First-principles data

oxygen vacancy in amorphous indium–zinc oxide (In:Zn atomic ratio 1:3), Fermi level at the conduction band minimum, against ½O2 by r²SCAN (remark: a learned potential made the glass; not checked against measurements; some of its traps are shallow in r2SCAN, and may ionise in a larger cell) => standard deviation of the defect formation energy across sites (q = 0) 0.34 eV
reaction Mo((CH3)3CN)2(N(CH3)2)* → Mo((CH3)3CN)2* + N(CH3)2* on Si-terminated Mo3Si(110) by rev-vdW-DF2 (remark: this method puts whole depositions too far uphill) => ΔrE for separately adsorbed species -0.57 eV